Computed values

HSE06 hybrid DFT gives a substitutional In impurity at the Zn site (6-fold site) in TaZn₂ in No. 194 (1/24 substitution) a density of states within about 0.4 eV of the Fermi energy of 0.347 states/eV per atom.
optB88-vdW predicts that Rh₂Al₅ in No. 194 has a density of states within about 0.4 eV of the Fermi energy of 0.176 states/eV per atom.